Calculated properties

With PET-MAD-S 1.6 (machine-learned potential), we obtain for zinc-blende GaSb [F-43m] a calculated Vickers hardness (empirical relation) of 4.338 GPa, a longitudinal sound velocity vl (polycrystalline) of 3.976 km s⁻¹, a transverse sound velocity vt of the polycrystalline aggregate of 2.286 km s⁻¹ and an elastic-constant Debye temperature TD of 246.2 K. Measurements on GaSb (F-43m) find a Knoop hardness of 4.48 GPa (sphalerite, varies by 0.27 GPa with indenter orientation), a longitudinal speed of sound of 4.26 km/s (298 K), a transverse speed of sound of 2.52 km/s and a Debye temperature of 266 K. With DFT (PBEsol), we obtain for LaCu2 [P6/mmm] (remark: without LO-TO splitting) a highest optical phonon frequency at Γ of 193 cm-1. With DFT-LDA, we obtain for GeSi2N4 [Cc] (+1% uniaxial strain along [010], other dimensions held) an electron band mass of 0.54 m₀. With r2SCAN meta-GGA, we obtain for ordered Hf₀.₅Zr₀.₅O₂ [I4₁/a] (+0.5% uniaxial deformation along [001]) an a of 5.064 Å, a c of 10.45 Å, a ρ_calc of 8.269 g/cm3, a nearest-neighbor distance averaged over all atoms of 2.050 Å, a min. O–1NN distance of 2.044 Å and a maximum first-shell bond length around oxygen of 2.081 Å.